First-principles data

crystal	space group	method	bulk modulus [GPa]
Mn2Fe4Al3Sn3	Imm2	DFT (PBEsol)	127
Hf3NbCN3	Pmm2	DFT (PBEsol)	283
BiSbAs2	R3m	HSE06+D3(BJ)	40
NbMoAl	Imma	DFT (PBEsol)	192
Hf4Si2AsPTe4	I-42m	rVV10	50
Mn8FeCoGa2	P-1	PET-OMat-S (machine-learned potential)	90
RbLi2SeCl	I4mm	PET-OMAD-S (machine-learned potential)	19
Mg2SnGeAs2P2	C2	DFT (PBEsol)	59
Na2LiNbS4	P-42m	PET-OMat-S (machine-learned potential)	10
Mg2YCu2	I4/mmm	DFT (PBEsol)	68
PtSi	P4/nmm	r2SCAN meta-GGA	195
Cu2SnSSe2	Cmc21	DFT (PBEsol)	68
PbAg2SiS3Se	P1	PET-OMAD-S (machine-learned potential)	37
Ba3SSe2	Immm	PET-OMAD-S (machine-learned potential)	40
RbIn4I5	I4/m	PBE0+SOC	13
Pd7Cu	Fm-3m	vdW-DF3-opt1	195